Crystal & Case & Theory & Remark & Relative energy E_rel with the polar configuration as reference [meV per 4-atom cell] \\
\hline
an SnS-type monolayer of SnGeS2 (Ge and S above, Sn and S below) & in a form with the cell's two metals shifted opposite ways, on the polar form's lattice & r²SCAN+rVV10 & not checked against measurements & 157.40 \\
SnS-structured SnS in the monolayer limit & at +2% strain along the armchair axis with the other axis held, in a form that is relaxed from a start with the two planes slid opposite ways, and the metals close together between the chalcogens, on the polar form's lattice & DFT-LDA & not checked against measurements & 422.87 \\
SnS-structured monolayer PbGeSSe with Ge and Se uppermost and Pb and S lowermost & nonpolar reference, at the polar phase's lattice & r2SCAN meta-GGA & not checked against measurements & 162.08 \\
SnS-structured monolayer SnGeSSe with Ge and S uppermost and Sn and Se lowermost & nonpolar reference, at the polar phase's lattice & DFT (PBEsol) & not checked against measurements & 199.90 \\
single layer PbGeSe₂ of SnS type (upper: Ge and Se, lower: Pb and Se) & undistorted form, lattice and atoms fully relaxed & DFT (PBEsol) & not checked against measurements & 67.18 \\
monolayer GeS in the SnS structure & at +2% strain along the zigzag axis with the other axis held, in a form that is relaxed from a start with the two planes slid opposite ways, and the metals close together between the chalcogens, on the polar form's lattice & DFT (PBEsol) & not checked against measurements & 112.79 \\
an SnS-type monolayer of PbSnSeTe (Sn and Te above, Pb and Se below) & in a form with no polar shift, on the polar form's lattice & r2SCAN meta-GGA & not checked against measurements & 12.24 \\
monolayer GeSe in the SnS structure & at +2% biaxial strain, in a form that is relaxed from a start with the two planes slid opposite ways, and the metals close together between the chalcogens, on the polar form's lattice & DFT-LDA & not checked against measurements; the gap closes, so it's sensitive to the k-mesh & 151.48 \\
an SnS-type monolayer of PbGeTe2 (Ge and Te above, Pb and Te below) & in a form with no polar shift, on the polar form's lattice & DFT (PBEsol) & not checked against measurements & 57.13 \\
Janus monolayer of SnS-type Si₂SSe with the SiS half above and the SiSe half below & nonpolar reference, at the polar phase's lattice & DFT (PBEsol) & not checked against measurements; the gap closes away from the polar form, so it's sensitive to the k-mesh; the gap closes, so it's sensitive to the k-mesh & 412.12 \\
Janus monolayer of SnS-type Sn₂SeTe with the SnSe half above and the SnTe half below & in a form that is relaxed from a start with the two planes slid opposite ways, and the metals close together between the chalcogens, on the polar form's lattice & DFT-LDA & not checked against measurements & 198.57 \\